Simulation summary

YbP2O6 (space group Cc) by DFT-r2SCAN → electrons per atom (filled shells, Yb 5d) 0.7, band centre from the valence band top (filled shells, Yb 5d) -8.81 eV, electrons per atom (filled shells, Yb 4f) 13.9, band centre from the valence band top (filled shells, Yb 4f) -0.09 eV, electrons per atom (filled shells, P 3p) 0.8, band centre from the valence band top (filled shells, P 3p) -10.09 eV